Computed values

DFT-r2SCAN gives La3Ga2Ge4 (C2/m) a lattice parameter along the a axis of 11.70 Å, a b lattice parameter of 4.262 Å, a unit-cell parameter c of 8.647 Å, a D$_{calc}$ of 6.563 g/cm^3, a nearest-neighbor distance averaged over all atoms of 2.726 Å and a lattice angle β of the conventional cell of 96.33 °. DFT-r2SCAN predicts that Hg at the In position (site 1 of 5) in ordered BaIn$_{3.5}$Al$_{0.5}$ (C222, #21) (1-in-21 replacement) has a lattice parameter along the a axis of 6.956 Å, a b lattice parameter of 6.990 Å, a unit-cell parameter c of 12.04 Å, a mean dopant–neighbour distance over the 4 closest atoms of 2.929 Å and a ΔV$_{atom}$/V$_{atom}$ of -0.483 %. DFT-r2SCAN predicts that Ca$_2$Ag$_5$Zn$_2$ (P4/mmm, #123) has a lattice parameter along the a axis of 4.329 Å and a unit-cell parameter c of 9.679 Å. DFT-r2SCAN predicts that Ni at the Pd position (site 2 of 3) in Ba$_2$Pd$_4$SnSb$_3$ (C222, #21) (1-in-12 replacement) has a lattice parameter along the a axis of 6.673 Å, a b lattice parameter of 6.688 Å, a unit-cell parameter c of 10.87 Å, a mean dopant–neighbour distance over the 4 closest atoms of 2.590 Å and a ΔV$_{atom}$/V$_{atom}$ of -0.763 %. DFT-r2SCAN gives Ta$_4$InC$_2$P (P$\bar{6}$m2, #187) a lattice parameter along the a axis of 3.239 Å and a unit-cell parameter c of 12.86 Å. DFT-r2SCAN gives Sn at the Fe position in tavorite-type FeSO$_4$F (C2/c, #15) (1-in-4 replacement) (remark: not the ground state) a lattice parameter along the a axis of 7.437 Å, a b lattice parameter of 7.101 Å, a unit-cell parameter c of 7.431 Å, a mean dopant–neighbour distance over the 6 closest atoms of 2.019 Å and a ΔV$_{atom}$/V$_{atom}$ of 2.822 %. DFT-r2SCAN predicts that Si substituting for P in BaNbP2O8 (P-3m1) (25% Si) has a lattice parameter along the a axis of 5.254 Å, a unit-cell parameter c of 7.456 Å, a mean dopant–neighbour distance over the 4 closest atoms of 1.615 Å and a ΔV$_{atom}$/V$_{atom}$ of 0.573 %. DFT-PBEsol gives Se substituting for N in MnN (Fm-3m) (1 in 16) (remark: not the ground state) a lattice parameter along the a axis of 4.119 Å, a mean dopant–neighbour distance over the 6 closest atoms of 2.286 Å and a ΔV$_{atom}$/V$_{atom}$ of 6.031 %. DFT-r2SCAN predicts that Ti$_2$FeIr$_2$CuAl$_2$ (P$\bar{4}$m2, #115) has a lattice parameter along the a axis of 4.239 Å and a unit-cell parameter c of 6.020 Å. DFT-HSE06 predicts that AgPbSeF (P4/nmm, #129) has a lattice parameter along the a axis of 4.148 Å, a unit-cell parameter c of 9.507 Å, a D$_{calc}$ of 8.385 g/cm^3, a nearest-neighbor distance averaged over all atoms of 2.668 Å and a separation of the closest pair of atoms of 2.557 Å. DFT-HSE06 predicts that RbCrCl$_3$ (C2/c, #15) (remark: not the ground state) has a lattice parameter along the a axis of 12.44 Å, a b lattice parameter of 7.135 Å and a unit-cell parameter c of 12.98 Å. DFT-r2SCAN gives W substituting for Mo in Ta4Mo2RuCo (R-3m) (1 in 8) a lattice parameter along the a axis of 4.479 Å, a unit-cell parameter c of 21.95 Å, a mean dopant–neighbour distance over the 8 closest atoms of 2.747 Å and a ΔV$_{atom}$/V$_{atom}$ of 0.094 %. DFT-r2SCAN gives NbSi$_2$ (P3$_1$12, #151) a lattice parameter along the a axis of 4.796 Å and a unit-cell parameter c of 6.579 Å. DFT-r2SCAN gives LaIrZn (P-62m) a lattice parameter along the a axis of 7.298 Å, a unit-cell parameter c of 4.068 Å, a D$_{calc}$ of 10.53 g/cm^3, a nearest-neighbor distance averaged over all atoms of 2.811 Å and a mean nearest-neighbour (NN) distance of iridium for a coordination number of 6 of 2.838 Å. DFT-r2SCAN predicts that Sr$_3$AuSn$_3$ (P$\bar{1}$, #2) has a lattice parameter along the a axis of 4.915 Å, a b lattice parameter of 6.396 Å and a unit-cell parameter c of 15.24 Å. DFT-r2SCAN predicts that Mg at the Sr position in BaSrRhGe (R3m, #160) (1-in-7 replacement) has a lattice parameter along the a axis of 4.327 Å, a unit-cell parameter c of 25.69 Å, a mean dopant–neighbour distance over the 6 closest atoms of 2.841 Å and a ΔV$_{atom}$/V$_{atom}$ of -1.473 %. DFT-HSE06 gives Ge at the Cu position in 3R-YCuO$_2$ (1-in-7 replacement) a lattice parameter along the a axis of 3.542 Å, a unit-cell parameter c of 16.95 Å, a mean dopant–neighbour distance over the 2 closest atoms of 1.871 Å and a ΔV$_{atom}$/V$_{atom}$ of 0.206 %. DFT-r2SCAN predicts that ordered ScIn$_{0.8}$Ga$_{0.2}$ (P4/mmm, #123) has a lattice parameter along the a axis of 3.199 Å and a unit-cell parameter c of 21.04 Å. DFT-r2SCAN predicts that SrPd$_2$ZnGa (I$\bar{4}$m2, #119) has a lattice parameter along the a axis of 4.321 Å and a unit-cell parameter c of 10.76 Å. DFT-r2SCAN predicts that Nb at the Si position (6-fold site) in benitoite-type BaSi$_4$O$_9$ (1-in-8 replacement) has a lattice parameter along the a axis of 6.620 Å, a unit-cell parameter c of 9.739 Å, a mean dopant–neighbour distance over the 6 closest atoms of 2.039 Å and a ΔV$_{atom}$/V$_{atom}$ of 7.388 %. DFT-r2SCAN predicts that S at the O position in Cs$_2$OsO$_2$F$_4$ (I4/mmm, #139) (1-in-8 replacement) has a lattice parameter along the a axis of 6.659 Å, a unit-cell parameter c of 8.520 Å, a d$_{avg}$ (doped site to nearest atom) of 2.157 Å and a ΔV$_{atom}$/V$_{atom}$ of 1.272 %. DFT-HSE06 gives MgHfTi$_2$O$_7$ (C2, #5) a lattice parameter along the a axis of 6.339 Å, a b lattice parameter of 8.840 Å and a unit-cell parameter c of 5.177 Å. DFT-r2SCAN predicts that Sn substituting for Al in RuNiGaAl (Pmmm) (25% Sn) has a lattice parameter along the a axis of 3.039 Å, a b lattice parameter of 4.169 Å, a unit-cell parameter c of 4.131 Å, a mean dopant–neighbour distance over the 8 closest atoms of 2.613 Å and a ΔV$_{atom}$/V$_{atom}$ of 3.754 %. DFT-r2SCAN predicts that Ti$_3$Ta$_4$NbC$_4$ (P3m1, #156) has a lattice parameter along the a axis of 3.091 Å and a unit-cell parameter c of 19.73 Å.